Simulation summary

Crystal & Space group & Case & Theory & Result \\
\hline
Ba$_2$NbScSe$_6$ & Fm$\bar{3}$m & - & MACE-MPA-0 (machine-learned potential) & speed of sound (longitudinal, polycrystalline) 3.563 km/s; polycrystalline shear wave velocity 1.667 km/s; Debye temperature from elastic wave velocities 183.8 K \\
BiBr$_6$In & - & two-dimensional structure, biaxially strained in plane by +1.2% & PBEsol & electron affinity (EA) 4.19 eV \\
α-GeTe & R3m & +0.75% biaxial strain in the (0001) plane & PBE & energy difference ΔE with respect to the unstrained lattice 0.843 meV/atom; average in-plane normal stress (+ tensile, − compressive) 0.634 GPa \\
tetragonal hafnium oxide & - & - & PET-OMat-S+D3(BJ) (machine-learned potential) & energy relative to the fluorite phase -27.26 meV/atom \\